At the optB88-vdW//rev-vdW-DF2 level, Rh(CH$_2$CHCH$_2$)$_2$(CH$_2$CCH$_2$) on Si-terminated RhSi(011) in the MnP structure, indexed with b < a < c (remark: the same calculation in rev-vdW-DF2 missed its lab check) shows a formation energy w.r.t. Rh(s) + CH$_4$(g) + H$_2$(g) of 8.06 eV.

At the DD-PBE0 level, N on O's site in amorphous In-Ga-Zn oxide (In:Ga:Zn = 2:1:2) (at an O site originally bonded to Zn at 1.88 Å, Ga at 2.07 Å, In at 2.16 Å, In at 2.34 Å, Fermi level at the conduction band minimum, against ½N2 and ½O2) (remark: a learned potential made the glass; not checked against measurements, and a related check on crystals missed; one site in one model) shows an energy of formation for charge state +1 of 5.74 eV and an energy of formation for charge state -1 of 3.60 eV.

At the rev-vdW-DF2 level, Si-terminated IrSi(011) with adsorbed cyclo[C(CHCH$_2$)CCHCHCH] (axes b < a < c) (remark: this method missed its lab check) shows a formation energy with CH$_4$(g) and H$_2$(g) as reference states of 7.07 eV.

According to rev-vdW-DF2, TaF2 adsorbed on N-terminated ε-TaN(10-11) (remark: this method missed its lab check) has a formation energy w.r.t. Ta(s) + HF(g) + H$_2$(g) of -3.65 eV.

According to r²SCAN+rVV10//rev-vdW-DF2, CHCHC(O)CHCCHC adsorbed on Ru(0001) (remark: the same calculation in rev-vdW-DF2 missed its lab check) has an energy of formation from CH$_4$(g), H$_2$O(g) and H$_2$(g) of 6.95 eV.

At the DD-PBE0 level, O interstitial in amorphous InGaZnO$_4$ (at a site where it rests at charge 0 as a peroxide ion, with O bonded to In at 2.15 Å, Ga at 2.20 Å, In at 2.30 Å, and O bonded to Ga at 1.95 Å, Zn at 2.13 Å, Fermi level at the conduction band minimum, against ½O2) (remark: a learned potential made the glass; not checked against measurements, and a related check on crystals missed; one site in one model) shows an energy of formation for charge state 0 of 0.88 eV.

At the r²SCAN+rVV10//rev-vdW-DF2 level, cyclo[CH(SiCl)CHCHCHCH] adsorbed on Si-terminated tetragonal MoSi2(112) (remark: the same calculation in rev-vdW-DF2 missed its lab check; the surface itself rearranges) shows an energy of formation from HCl(g), SiH$_4$(g), CH$_4$(g) and H$_2$(g) of 4.17 eV.

At the HSE06 (relaxed in HSE06) level, F interstitial in amorphous In-Ga-O (In:Ga = 3:1) (fluoride site in the -1 state, F bound to 2 In (2.12, 2.21 Å), E$_F$ at the CB edge, ref. ½F$_2$) (remark: a learned potential made the glass; not checked against measurements; one site in one model) shows an energy of formation for charge state -1 of -2.76 eV.